Calculated properties

## oxidative addition RuCl2(CO)2(g) + SiH2Cl2(g) → Ru(SiH2Cl)Cl3(CO)2(g)
ωB97X-D3(BJ) results
Hirshfeld atomic charge on ruthenium in reactant 1: 0.47 e
bond distance d(Si–Cl) (reactant 2, reacting bond): 2.04 Å
Mayer bond order of the reacting Si-Cl bond in the second reactant: 1.18
net atomic charge of Si in the second reactant from Hirshfeld analysis: 0.35 e